Simulation summary

Compound	Symmetry	Method	Result
monoclinic lead tin oxide (PbSn3O8)	P2/m	r2SCAN+rVV10	crystal density 7.67 g/cm³; energy relative to the most stable decomposition products 12 meV per atom; cohesive energy Ec 4.73 eV atom⁻¹
tetragonal cadmium beryllium selenide (Cd4BeSe5)	I-4	Boltzmann equation in r2SCAN+rVV10	coherence fraction κC/(κP + κC) at 300 K from r2SCAN BTE calculations 2.60 %; lattice thermal conductivity anisotropy ratio κ_max/κ_min at 300 K (BTE, r2SCAN) 1.24; lattice thermal conductivity along the least conductive direction at 300 K (BTE, r2SCAN) 3.33 W/mK; ⟨Γ/ω⟩ (phonon BTE, r2SCAN, 300 K) 1.44 %; BTE-calculated mean phonon thermal conductivity κph at 300 K using the r²SCAN functional 3.87 W/mK
cubic Zr7Al intermetallic	Fm-3m	r2SCAN	shear modulus G 35 GPa; modulus of elasticity in tension 94 GPa
tetragonal GeW2O6	P42/mnm	r2SCAN+U	mean atomic volume 10.8 A^3/atom